Calculated properties

NaHS₃ (space group P2₁) | DFT (r2SCAN) | effective mass of electrons in the [101] direction 0.33 m₀ | m_e* along b 3.0 m₀ | effective mass of electrons in the [101̄] direction 4.0 m₀
ZrTiMn (space group Imma) | DFT (r2SCAN) | volume 18.2 Å3/atom
MgMnO(PO4) (space group Cc) | r²SCAN+U | elastic stiffness constant C44 57.8 GPa | elastic stiffness constant C55 65.3 GPa | elastic stiffness constant C66 63.5 GPa | elastic stiffness constant C15 18.3 GPa | elastic stiffness constant C25 32.6 GPa | elastic stiffness constant C35 -17.2 GPa
K₃EuGe₂O₇ (space group P6₃/mmc) | DFT (r2SCAN) | electron band mass 6.70 m₀